Simulation summary

crystal; symmetry; case; functional; remark; result; experiment
ScGe2SbS5; P3m1; -; r2SCAN+rVV10; -; E_form -0.80 eV atom⁻¹; -
Mg4AlSb(11-20) slab; R-3m, #166; thickness t = 9.4 Å; PBEsol; -; "mean NN distance 2.772 Å; separation of the film's two opposite outermost atomic planes 7.344 Å; shortest nearest-neighbor distance 2.689 Å"; -
CuZnSe2(11-20) slab; R3m, #160; thickness t = 5.8 Å; PBE+D3(BJ); -; N(E) within ~0.2 eV of E_F 0.869 states/eV per atom; -
TaWMo2P4; Amm2, #38; -; MACE-MPA-0 (machine-learned potential); -; bulk modulus K 240 GPa; -
CsCdI2Br; P4/mmm; -; LDA; doubtful: the cell and its end members may not have kept one structure; mixing enthalpy with respect to Pm-3m CsCdBr3 and Pm-3m CsCdI3 6.256 meV/atom; -
SnSi4C3Ge2; P3m1, #156; neutral vacant Ge site (4-fold site), 30-atom supercell; r²SCAN; -; "mean outward displacement of first-shell atoms from the defect site -0.375 Å; maximum change in position of a host atom 0.446 Å"; -
Ti2NBr; P-6m2, #187; O atom occupying a N lattice site, (0001) biaxial strain ε_∥ = -1% (ordered-cell indexing), 1 of 9 sublattice sites; PBEsol; -; energy of substitution -1.57 eV; -
2H-SiC; P63mc; (10-10) surface, 10.7 Å film, hydrogen-capped; HSE06@PBE; -; calculated minimum vertical band gap 4.055 eV; bulk SiC (3C, F-43m): smallest direct gap = 6.0 eV (298 K)
PtSTe(11-20) slab; P3m1, #156; thickness t = 5.8 Å; LDA; -; E_vac − E_F 5.37 eV; -
Y3GaO6; R3; -; SevenNet-0 (machine-learned potential); -; E_form -3.08 eV atom⁻¹; -
KNbO3; Amm2; neutral O vacancy (6-fold site), 30-atom cell; LDA; -; "calculated largest energy gap near the Fermi level 1.667 eV; calculated HOMO-LUMO energy gap ΔE_HL 0.000 eV"; -
ordered Mg0.5Zn0.5Se(11-20) slab; R3m, #160; thickness t = 12.4 Å; r²SCAN; -; E_surf 0.46 J m-2; -